sp²-bonded a-BN, reaction B-N + HBr → B-Br + H-N of one molecule with one B-N bond, for one 1.48 Å B–N linkage taken as typical, its target B having 3 bonds to N and its leaving N bridging 3 B at 105° and 108° to the linkage, with the molecule at the site before reaction by r2SCAN+rVV10 (remark: the glass is a bond-switching model) → QTAIM charge of the attacked B center 2.27 e, QTAIM charge of the leaving N atom -2.28 e, q_Bader(Br of the molecule) -0.19 e, Bader charge on the transferred H atom 0.19 e